- In<sub>5</sub>AlAs<sub>6</sub> (Pmm2, No. 25): r2SCAN meta-GGA hole mass (harmonic mean over directions) 0.080 m_e
- Cr2InB2 (Cmmm): HSE06 hybrid DFT bulk modulus 209 GPa
- Y<sub>2</sub>CoGe (Amm2, No. 38): HSE06 hybrid DFT computed band gap 0.00 eV
- MgHg<sub>2</sub>Cl<sub>6</sub> (C2/m, No. 12): rVV10 formation energy -1.15 eV/atom
- Ti<sub>2</sub>PtPdGa<sub>2</sub> (P-6m2, No. 187): r2SCAN meta-GGA volume 15.2 Å³/atom
- ZnTa<sub>2</sub>Se<sub>6</sub> (P4<sub>2</sub>/mnm, No. 136): OFR2 density of states within about 0.4 eV of the Fermi level 0.313 states/eV per atom
- VTaCSe<sub>2</sub> (P3m1, No. 156): BEEF-vdW lowest optical phonon at the zone centre (negative if imaginary) 101.4 cm⁻¹
- MgHfPd<sub>2</sub> (P4/mmm, No. 123): GGA-PBEsol formation energy -0.69 eV/atom
- InGa<sub>2</sub>Al<sub>2</sub>N<sub>5</sub> (R3m, No. 160): GGA-PBEsol volume 11.8 Å³/atom
- AgZn<sub>2</sub>InS<sub>4</sub> (I-42m, No. 121): r2SCAN meta-GGA volume 21.9 Å³/atom
- WPtNi (I4mm): HSE06 hybrid DFT density of states within about 0.2 eV of the Fermi level 0.577 states/eV per atom, mean Fermi velocity 5.758 10⁵ m/s
- In2GaAl2N5 (Cm): GGA-PBEsol (remark: doubtful) mean electronic relative permittivity 6.240, long-wavelength refractive index (mean over directions) 2.498
- HfTiGe<sub>2</sub>Si<sub>2</sub> (C2, No. 5): GGA-PBEsol bulk modulus 137 GPa
- GeSc<sub>2</sub>Se<sub>4</sub> (R3m, No. 160): HSE06 hybrid DFT computed band gap 0.48 eV
- Rh<sub>3</sub>Al<sub>5</sub> (P-6m2, No. 187): GGA-PBEsol computed band gap 0.00 eV
- TaWV<sub>2</sub>Ge<sub>2</sub> (P4mm, No. 99): MACE-MPA-0 (machine-learned potential) highest zone-centre vibration of the computed cell 279.8 cm⁻¹
- K2MgGeO4 (I-4): BLYP+U volume 16.7 Å³/atom
- MgCd<sub>2</sub>STe<sub>2</sub> (P3m1, No. 156): DFT-LDA formation energy -0.64 eV/atom
- ordered ZnS<sub>0.5</sub>Te<sub>0.5</sub> (I-42d, No. 122): PET-OMAD-S (machine-learned potential) volume 23.2 Å³/atom
- ordered Zn<sub>0.625</sub>Hg<sub>0.375</sub>S (P3m1, No. 156): RS-DDH computed band gap 1.41 eV
- Ba<sub>6</sub>MgZnO<sub>8</sub> (R32, No. 155): rigid-ion Morse (force field) transverse speed of sound in a polycrystal 2.296 km/s, elastic Debye temperature 285.9 K
- SrYSi (I4/mmm, No. 139): HSE06 hybrid DFT (remark: without LO-TO splitting) highest zone-center phonon 261 cm-1
- RbRhSe2 (R-3m): vdW-DF3-opt2 formation energy -0.72 eV/atom
- Ba3Se2Te (P-3m1): DFT-LDA formation energy -1.99 eV/atom